r2SCAN meta-GGA gives orthorhombic Mg2CoIrAs2 (space group Ibam) an avg. Bader vol. (Mg) of 6.0 Å^3, an avg. Bader vol. (Co) of 12.9 Å^3, an avg. Bader vol. (Ir) of 21.6 Å^3 and an avg. Bader vol. (As) of 25.7 Å^3.
r2SCAN meta-GGA predicts that tetragonal SrRuPdAs2 (space group I-4m2) has a V_zz at the Sr nucleus of -1.84 ×10²¹ V/m², an asymmetry parameter η of the Sr EFG tensor of 0.00, a Sr quadrupolar coupling constant C_Q (absolute value) of 13.6 MHz, a highest NQR transition frequency for Sr of 2.27 MHz, a V_zz at the Ru nucleus of -1.99 ×10²¹ V/m² and an asymmetry parameter η of the Ru EFG tensor of 0.00.